Simulation summary

Formula  Symmetry  Method  Remark  Result
C4H6N6O5  P21  r2SCAN+rVV10  -  density-of-states mass of conduction electrons 22 mₑ; conduction-band effective DOS at 300 K 2.7e+21 cm^-3; spacing of the two lowest CBs 0.00 eV; hole effective mass mp* 6.2 mₑ; valence band DOS mass 4.6 mₑ; Nv at 300 K 2.5e+20 cm^-3
trigonal Cs3AcNb2O8  P-3m1, no. 164  r2SCAN shifted to the HSE06 gap  -  absorption threshold for vertical transitions at α = 1 μm⁻¹ 6.06 eV; computed energy difference ΔE (absorption onset minus band gap) 0.07 eV; absorption threshold for vertical transitions at α = 10 μm⁻¹ 6.42 eV; absorption coefficient at 589 nm from direct transitions 0.00 per μm; photovoltaic efficiency limit of a 0.5 μm film from direct optical transitions 0.0 %
orthorhombic NaLaCdTe3  Cmcm, no. 63  r2SCAN+rVV10  -  Na-site Vzz 0.31 ×10²¹ V/m²; Na quadrupolar asymmetry parameter ηQ 0.86; magnitude of CQ(Na) 0.776 MHz; highest nuclear quadrupole resonance frequency of sodium 0.433 MHz; La-site Vzz 6.99 ×10²¹ V/m²; La quadrupolar asymmetry parameter ηQ 0.05
monoclinic SrFePuN3  P21/m, no. 11  r2SCAN  -  magnetic moment 0.00 Bohr magnetons per atom
orthorhombic Sr2Pd5Zn5  Pmmm, no. 47  r2SCAN  metallic, and in good metals electrons carry most of the heat  bulk modulus divided by modulus of rigidity 2.44; longitudinal elastic wave velocity (vl) 4.30 km/s; transverse wave speed cT 2.21 km/s; Debye-averaged speed of sound 2.48 km/s; Debye characteristic temperature 280 K; minimum lattice contribution to the thermal conductivity 0.70 W m-1 K-1
BaSn3  R-3m  r2SCAN  -  density of states at the Fermi level with spin-orbit coupling 0.49 per eV per atom
orthorhombic gallium fluoride  Pnma, no. 62  r2SCAN  -  density-of-states mass of conduction electrons 0.51 mₑ; conduction-band effective DOS at 300 K 9.1e+18 cm^-3; spacing of the two lowest CBs 2.55 eV; hole effective mass mp* 10 mₑ; valence band DOS mass 17 mₑ; Nv at 300 K 1.7e+21 cm^-3
C14 YOs2  P63/mmc, no. 194  r2SCAN  -  ratio of absorption cross-section to particle volume for a small sphere suspended in water at wavelengths of 400 to 700 nm 11 μm²/μm³; ratio of absorption cross-section to particle volume for a small sphere suspended in water at wavelengths of 700 to 1350 nm 3.6 μm²/μm³
tetragonal Zr2Pd2CuAgIn2  P-4m2, no. 115  r2SCAN  -  Zr–Cu nearest-neighbor distance 2.81 Å; Zr–Pd nearest-neighbor distance 2.81 Å; Pd–In nearest-neighbor distance 2.83 Å; Ag–In nearest-neighbor distance 2.87 Å
trigonal LaRhPdSn  P-3m1, no. 164  r2SCAN  -  elastic constant C11 148 GPa; elastic constant C12 80.6 GPa; elastic constant C13 53.1 GPa; elastic constant C33 102 GPa; elastic constant C44 27.9 GPa; elastic constant C14 -2.8 GPa
hexagonal Ca2NiAl3  P63/mmc, no. 194  r2SCAN  -  ratio of absorption cross-section to particle volume for a small sphere suspended in water at wavelengths of 400 to 700 nm 16 μm²/μm³; ratio of absorption cross-section to particle volume for a small sphere suspended in water at wavelengths of 700 to 1350 nm 5.4 μm²/μm³
BaFe(SeO4)2  P-1  r2SCAN+U  -  average QTAIM atomic volume of Ba 24.2 Å3; average QTAIM atomic volume of Fe 9.6 Å3; average QTAIM atomic volume of Se 8.2 Å3; average QTAIM atomic volume of O 14.7 Å3
tetragonal Nb4FeGa  P4/mcc, no. 124  r2SCAN  -  mean Bader effective charge QB of Nb 0.56 e; mean Bader effective charge QB of Fe -1.17 e; mean Bader effective charge QB of Ga -1.07 e
triclinic C16H16N2O2  P-1, no. 2  r2SCAN+rVV10  -  E_hull 243 meV/atom; atomization energy per atom 4.96 eV atom⁻¹; density 1.34 g/cm^3
rhombohedral Ca3ScRhO6  R-3c, no. 167  r2SCAN  -  elastic constant C11 207 GPa; elastic constant C12 93.5 GPa; elastic constant C13 78.2 GPa; elastic constant C33 297 GPa; elastic constant C44 70.6 GPa; elastic constant C14 15.8 GPa
orthorhombic LaInS3  Pnma, no. 62  r2SCAN  -  mh* along b 0.74 mₑ; hole effective mass along a 1.0 mₑ; mh* along c 18 mₑ